Calculated properties

Compound; Theory; Remark; Result
R-3m LiRhO2(10-14)/Ima2 Ba2In2O5(100) interface; r2SCAN+rVV10 with HSE06 band edges; -; "valence offset (film less substrate) -0.72 eV; conduction offset (film less substrate) 0.49 eV"
Pt(111) on Hf-ended SrHfO3(010) (orthorhombic perovskite structure); r2SCAN+rVV10; this method failed a lab check: a work of adhesion's change between two substrates; "work of separation 1.46 J/m²; work of adhesion (at most twice the metal's surface energy) 1.46 J/m²; contact angle 108 degrees"
NiSi2/diamond(110) stack; r2SCAN with HSE06 band edges; this method failed its lab check; "electron barrier 4.43 eV; hole barrier 0.87 eV"
film of crystalline Mo3TiC4 on a-ZrO2; r2SCAN; a learned potential made the glass; "work function of the parted electrode 3.971 eV; unrelaxed work of separation 1.271 J/m²"
Pnma Cr3C(001) on an I4/mmm BaO2(110) substrate; r2SCAN+rVV10; -; "shortest distance across 1.89 Å; interface dipole 3.95 eV"
Cmce BaSiN2(010)/F-43m AlP(110) interface; r2SCAN+rVV10 with HSE06 band edges; -; "valence offset (film less substrate) 1.31 eV; conduction offset (film less substrate) 3.19 eV"
film of crystalline Rh3Nb on a-ZrO2, with 2 O/nm² at the interface; r2SCAN with HSE06 band edges; "a learned potential made the glass; doubtful"; hole barrier 3.439 eV
vertical GaSe/GaS heterostructure of monolayers; r2SCAN+rVV10 with HSE06 band edges; this method failed a lab check: barrier for holes; hole barrier from the lower sheet into the upper -0.497 eV
BaTiO3/K0.5Na0.5NbO3 on PbTi0.5Ge0.5O3(001); a dielectric-dependent hybrid with spin–orbit coupling; this method failed a lab check: barrier for electrons; electron barrier from the first layer into the second -0.424 eV
F-43m AlAs(110) on an I-42d ZnSnAs2(110) substrate, fit 4; r2SCAN+rVV10; -; "work of separation 0.99 J/m²; shortest distance across 2.40 Å; interface dipole 0.00 eV"
PbZr on amorphous HfSiO4; r2SCAN; "a learned potential made the glass; this method failed a lab check: effective work function on HfO₂"; effective work function 4.039 eV
Ge0.875Sn0.125/In0.3125Al0.6875P on Ge(110); HSE06 with spin–orbit coupling; this method failed a lab check: barrier for electrons; electron barrier from the first layer into the second 0.233 eV